Simulation summary

[HSE12] Mo₂FeKO₈(101̄0) (space group No. 164), 14.8 Å thick: calculated band-gap energy = 2.78 eV
[rev-vdW-DF2] LaRh2P2 (space group P4/nmm): near-Fermi-level density of states (DOS, window half-width ≈ 0.4 eV) = 0.523 states/eV per atom
[BLYP] Pb₃Yb(111) (space group No. 221), 11.1 Å thick (remark: doubtful): work function φ = 3.31 eV
[DFT-PBEsol] Cu₂AsO₄ (space group No. 141), V_Cu⁰ center, 28-atom host supercell, chemical potentials taken from the elemental phases: defect formation energy = 0.16 eV
[DFT-HSE06] Zn₅MgS₅Se (space group No. 160): cell parameter a = 3.895 Å, unit cell dimension c = 57.35 Å
[HISS] In₃N₂P(100) (space group No. 44), 3.7 Å thick: electron affinity (EA) = 3.50 eV
[HISS] Cd4Se3Te (space group R3m), (11-20) surface, 8.7 Å film: electron affinity (EA) = 3.93 eV
[DFT-r2SCAN] ordered Ge₀.₀₆₂₅Si₀.₉₃₇₅ (space group No. 38), Heᵢ⁰ center, 32-atom simulation cell: calculated maximum gap around the Fermi energy = 0.797 eV, calculated HOMO-LUMO gap = 0.797 eV
[DFT (LDA)] In₄AgAu(101) (space group No. 123), 7.6 Å thick (remark: doubtful: it includes the strain energy of another functional's geometry): γ_surf = 0.73 J/m^2
[DFT-r2SCAN] Bi₂BaO₆ (space group No. 162) (remark: doubtful): hole effective mass m_h* harmonically averaged over directions = 3.401 m_e
[PET-OMAD-S (machine-learned potential)] Sn₂Sc₆Si (space group No. 189): formation enthalpy = -0.65 eV per atom
[DFT-PBEsol] Y4SbAsSe2 (space group P2/m), Ge substituting for As, 1 in 4: near-Fermi-level density of states (DOS, window half-width ≈ 0.4 eV) = 0.331 states/eV per atom
[DFT-HSE06] Al₂GaIn₃Sb₆ (space group No. 3), Tl_In center (site 1 of 2), 1 out of 6: calculated maximum gap around the Fermi energy = 0.685 eV, calculated HOMO-LUMO gap = 0.685 eV
[DFT-r2SCAN] Ti₄Zr₃HfN₄ (space group No. 6), V_N⁰ center (next to 4 Ti and 2 Zr), 24-atom simulation cell: near-Fermi-level density of states (DOS, window half-width ≈ 0.4 eV) = 0.574 states/eV per atom
[DFT-r2SCAN] RuY₂Ca(110) (space group No. 123), 12.0 Å thick: γ_surf = 0.99 J/m^2
[DFT-r2SCAN] GaHg₂AgSe₄ (space group No. 121): elastic constant C44 = 22.19 GPa, Poisson's ratio (Voigt–Reuss–Hill average) = 0.367, aggregate compressional wave velocity V_P = 3.304 km/s, shear sound speed (polycrystalline) = 1.514 km/s, Debye characteristic temperature from elastic data = 168.9 K
[DFT-r2SCAN] NaCsSb(100) (space group No. 139), 8.2 Å thick: nearest-neighbor distance averaged over all atoms = 3.253 Å, vertical distance between the film's topmost and bottommost nuclei = 7.016 Å, shortest interatomic distance = 2.843 Å
[DFT-r2SCAN] Pb12S10TeSe (space group C2/m): calculated band-gap energy = 0.72 eV
[DFT-HSE06] CdCaBaPAs (space group No. 36): calculated band-gap energy = 1.56 eV
[BEEF-vdW] WFr₂Br₆(111) (space group No. 225), 18.5 Å thick: near-Fermi-level density of states (DOS, window half-width ≈ 0.2 eV) = 1.638 states/eV per atom
[DFT-r2SCAN] CoFeSi, film, in (010) orientation,, about 7 Å thick, with hafnium in place of the outermost cobalt (remark: doubtful): net magnetization = 0.78 Bohr magnetons per atom
[DFT-HSE06] Ga₃Ca₅ (space group No. 69), Ba_Ca center (4-fold site), 1 out of 20: near-Fermi-level density of states (DOS, window half-width ≈ 0.4 eV) = 0.546 states/eV per atom
[HISS] NaSe (space group P63/mmc), (11-20) surface, 9.3 Å film (remark: doubtful: it includes the strain energy of another functional's geometry): γ_surf = 0.35 J/m^2
[mBEEF] W₃P₂N (space group No. 190): formation enthalpy = 0.05 eV per atom
[DFT-PBEsol] SnSi₆C₇ (space group No. 146), V_Si⁰ center (site 2 of 2), 28-atom host supercell, chemical potentials taken from the elemental phases: defect formation energy = 8.08 eV
[DFT-r2SCAN] In₅NAs₃Sb(112̄0) (space group No. 160), 6.3 Å thick: γ_surf = 0.44 J/m^2
[optPBE-vdW] molybdenum mononitride (MoN) (space group No. 156), Sb_Mo center, 1 out of 18: near-Fermi-level density of states (DOS, window half-width ≈ 0.4 eV) = 0.546 states/eV per atom
[DFT-HSE06] ordered Sc₀.₂₅Al₀.₇₅N (space group No. 38), Oᵢ⁰ center, 64-atom host supercell, chemical potentials taken from the elemental phases: defect formation energy = 0.19 eV
[HSEsol] SnHgS(010) (space group No. 11), 9.9 Å thick: electron affinity (EA) = 3.96 eV
[DFT-r2SCAN] Sn3PbSe2Te2 (space group Fmm2): calculated density = 6.458 g/cc, nearest-neighbor distance averaged over all atoms = 2.959 Å, cell parameter a = 8.766 Å, lattice parameter b = 12.48 Å, unit cell dimension c = 9.178 Å, mean interatomic distance between lead and its 6 nearest neighbouring atoms = 3.174 Å
[DFT-r2SCAN] V₅Ti (space group No. 65): volume = 13.9 Å³/atom
[DFT-r2SCAN] CoV₁₀(110) (space group No. 12), 7.7 Å thick: nearest-neighbor distance averaged over all atoms = 2.365 Å, vertical distance between the film's topmost and bottommost nuclei = 7.064 Å, shortest interatomic distance = 2.140 Å